transition-state theory on HSE06-D3(BJ)//r2SCAN+rVV10 run on amorphous SiO₂ with 4.1×10¹⁴ OH/cm², reaction Ru(acac)2(CO)2 → Ru(acac)2(CO)* + CO (Ru(acac)2(CO)2 = bis(acetylacetonato)dicarbonylruthenium) at a full inhibitor layer of bis(dimethylamino)dimethylsilane (bound by SiMe2(NMe2)2 + H* → SiC4H12N* + C2H7N; 2.1 per nm²), 1.45 nm² slab cell, gas phase at 10 Pa (remark: not checked against measurements; one patch of a glass that a learned potential made; the slab has a lower form; with estimated vibrations) finished: decadic logarithm of the rate coefficient in s⁻¹ for reaction out of the adsorbed state at 250 °C = -11.2
PBEsol on r2SCAN geometries run on Al in Fm3̄m, no. 225, Re_Al at the unstable stacking fault along the 1/6[112̄] slip path on (111) (remark: not checked against measurements; the reference site may not be converged) finished: ΔE_seg (site adjacent to the fault plane, nearest position, negative = segregation favored) = 0.228 eV, ΔE_seg (most favorable site near the fault, negative = segregation favored) = -0.044 eV
scalar-relativistic r2SCAN run on O–In pair (neutral atoms, isolated), lowest state found, E_int/Vnn, with Vnn the nuclear repulsion energy (remark: not checked against measurements) finished: interatomic screening function at 0.2 Å separation = 0.261, interatomic screening function at 0.25 Å separation = 0.202, interatomic screening function at 0.3 Å separation = 0.159, interatomic screening function at 0.35 Å separation = 0.128, interatomic screening function at 0.4 Å separation = 0.105, interatomic screening function at 0.45 Å separation = 0.0866
scalar-relativistic LDA run on Br–Te pair (neutral atoms, isolated), energy: CM frame, scattering: classical, potential: repulsive part, state: lowest found (remark: not checked against measurements) finished: diffusion cross section at 100 eV = 5.16 Å², diffusion cross section at 300 eV = 3.22 Å², diffusion cross section at 1000 eV = 1.78 Å², diffusion cross section at 3000 eV = 0.930 Å²
LAK + Landauer transport run on B at the Σ3(111)[11̄0] coherent twin boundary in fcc Cu, interstitial solute, 3.01×10¹⁴ atoms/cm² (remark: the same calculation in r2SCAN missed its lab check on pure metals' clean boundaries; the solute hardly binds there; the solute's site lies off the boundary plane; may not be converged) finished: ΔRA relative to the clean boundary = 0.207 fΩ m², RA product = 0.233 fΩ m², mean electron reflectance = 20.6 %, areal Landauer conductance = 0.8848 ×10¹⁵ S/m²
LAK on r2SCAN geometries run on amorphous In-Ga-Zn oxide (In:Ga:Zn = 2:1:1), Ga atom (bonded to 4 O; 2.41 Å from the defect) at interstitial H (charge +1; as a hydroxyl; nearest metals Ga at 2.4 Å, In at 2.5 Å, Zn at 2.6 Å, In at 2.6 Å and Zn at 3.0 Å) (remark: such values missed their lab check; a learned potential made the glass) finished: ⁷¹Ga QCC (C_Q) = 10.8 MHz
r2SCAN+rVV10//rev-vdW-DF2 run on Ru(chd)(CO)3 adsorbed on Ru(10-11), chd: 1,3-cyclohexadiene (remark: the same calculation in rev-vdW-DF2 missed its lab check on binding energies; some starts fell apart, so it may be short-lived) finished: harmonic ΔG_ads at 200 °C, 10 Pa = -3.78 eV, harmonic ΔG_ads at 300 °C, 10 Pa = -3.45 eV, harmonic ΔG_ads at 400 °C, 10 Pa = -3.13 eV
r2SCAN with semicore states run on a-InGaZnO (In:Ga:Zn = 4:1:1), O atom (bonded to 4 In at 2.13 to 2.27 Å), sample 1, generated by quenching, no defect introduced (remark: such values missed their lab check; a learned potential made the glass) finished: oxygen-17 quadrupolar coupling C_Q = -2.09 MHz
ωB97M-V//ωB97X-D3(BJ) run on F⁺ fragment ion production via e⁻ + BF(OH₂) → B(OH₂) + F⁺ + 2e⁻ in the gas phase (remark: not checked against measurements; the neutral has a lower form) finished: thermochemical threshold at 0 K = 25.13 eV
ωB97M-V//PBE0-D3(BJ) run on gas-phase reaction CuEt → CuH + C2H4 (remark: not checked against measurements) finished: enthalpy change of the reaction at 298 K = 95.9 kJ mol⁻¹, ΔG (298 K, 1 bar) = 58 kJ mol⁻¹, ΔG (500 K, 1 bar) = 32 kJ mol⁻¹, ΔG (700 K, 1 bar) = 6 kJ mol⁻¹
r2SCAN + transition-state theory with a kT/h prefactor run on O vacancy in the vicinity of the a-InGaZnO₄/a-SiO₂ interface, 1.3 Å into the amorphous SiO2 from interface 2, total charge +1, reaction: among the atoms of Si-H-Si, a step that breaks In-O, Zn-O, Zn-O, O-Si and Si-H and forms In-O, Zn-O, Si-Si and O-H (remark: one path at one site in one model; a more direct path may be much lower; the products have a lower arrangement; not checked against measurements) finished: log10 of the ZPE-corrected reverse rate constant in s⁻¹ at 125 °C = -6.2, log10 of the ZPE-corrected reverse rate constant in s⁻¹ at 400 °C = 1.8
RPBE on rescaled r2SCAN geometries run on TaN in P6̄m2, no. 187, isolated 1.01 nm thick (0001) slab, 7 atomic layers, Ta-terminated on both sides, T = 300 K, transport along [11̄00] (remark: not checked against measurements; functionals differ widely on its moments) finished: G_ball/W = 8.61 G₀/nm, ballistic Landauer conductance per cross-sectional area G/A = 0.655 ×10¹⁵ S/m², per-area ballistic conductance ratio (G/A)/(G/A)_bulk = 15.8, relative conductivity σ/σ_bulk (constant-τ approximation, same τ for both) = 13.8
DFT-r2SCAN run on Mo substituting for Al at the Σ3 (112)[1-10] symmetric tilt grain boundary in CsCl-type RuAl, most stable site, one solute atom per 0.87 nm² (remark: the host has moments that may be an artifact) finished: minimum Mo-Ru distance from the solute = 2.52 Å, minimum Mo-Al distance from the solute = 3.01 Å, atoms-in-molecules (AIM) charge of the Mo solute atom = 0.84 e, site volume of the Mo solute from Voronoi tessellation = 13.8 Å3
rev-vdW-DF2 run on Mo(NH₃)Br₂* dissociation to Mo(NH₂)Br₂* and H* on the Mo/N termination of β-Mo₂N(001) (remark: the barrier may be too low, as DFT didn't follow the whole path) finished: d(N–H) at the transition state for the bond being cleaved = 1.54 Å, magnitude of the TS imaginary frequency with the slab atoms held fixed = 1054 cm^-1, net adsorbate charge at the transition state from Bader analysis = -0.55 e, ZPE correction to Ea,fwd = -0.21 eV
HSE06-D3(BJ)//r2SCAN+rVV10 run on Si0.5Ge0.5(100)-(2×1), with one Cl on each dimer atom, reaction B2H6 → B2H5* + H*, 1.22 nm² cell (remark: not checked against measurements; one random arrangement of the alloy) finished: ΔE, separated reactants → adsorbed products = 0.55 eV
transition-state theory on ωB97M-V//r2SCAN+rVV10 run on amorphous Si₃N₄ surface with 4.3 NH₂ nm⁻² and 4.3 NH nm⁻², tetrakis(ethylmethylamido)hafnium adsorbed on a full inhibitor layer of acetylacetone (enol) (bound by Hacac + NH2* → C5H7O2* + NH3; 3.4 per nm²), slab cell with a surface area of 1.16 nm² (remark: not checked against measurements; one patch of a glass that a learned potential made; the slab has a lower form; with estimated vibrations) finished: log10 k_des (k_des in s⁻¹) for desorption of the intact molecule at 150 °C = 10.9, log10 k_des (k_des in s⁻¹) for desorption of the intact molecule at 250 °C = 13.0